Be3ZnS2Se2 (R3m) by TM => formation energy -0.8 eV/atom
TaNiCuAl (F-43m) by PET-OMAD-S (machine-learned potential) => shear modulus (Hill average) 47.35 GPa, Young's modulus (Hill average) 130.2 GPa, elastic constant C11 208.3 GPa, elastic constant C12 157.3 GPa, elastic constant C44 71.62 GPa, Poisson's ratio (Hill average) 0.376
PdRu7Si4 (I-42m, No. 121) by DFT-PBEsol => density 8.857 g/cm³, mean distance to the nearest neighbour 2.402 Å, lattice constant a 5.580 Å, lattice constant c 11.15 Å, mean distance from the Ru site to its first shell of neighbours 2.625 Å
ordered Al0.5Ga0.5N (R3m, No. 160), +1.6% (0001) biaxial strain, out-of-plane dimension fixed by rMGGAC (remark: doubtful: the run may have ended in a false, metastable or unconverged electronic or spin state) => calculated band gap 3.2 eV
PtPO2F6 (Cmmm) by HSE06+D3(BJ) => formation energy -1.2 eV/atom
ScPdCdZn (F-43m, No. 216), same cell size and shape as ScPdAuZn by DFT-r2SCAN => calculated band gap 0.0 eV
Rb2ZnF6 (Fm-3m, No. 225), same cell size and shape as Rb2HgF6 by DFT-PBEsol (remark: without LO-TO splitting) => highest zone-center phonon 478 cm-1
Cd5ZnSSe5 (R3, No. 146), (0001) in-plane biaxial strain of +1% by PET-OMAD-S (machine-learned potential) (remark: without LO-TO splitting) => highest zone-center phonon 267 cm-1
Cd3STe2 (Imm2) by DFT-r2SCAN => calculated band gap 1.0 eV
TiZrTaS6 (P3m1, No. 156) by HSE06+D3(BJ) => density of states within about 0.2 eV of the Fermi level 0.246 states/eV per atom
RuRh4Al5 (P4/mmm, No. 123) by MS0 => formation energy -1.2 eV/atom
Rb2KAlF6 (P-3m1, No. 164) by DFT-PBEsol (remark: doubtful) => hole mass (harmonic mean over directions) 9.274 m_e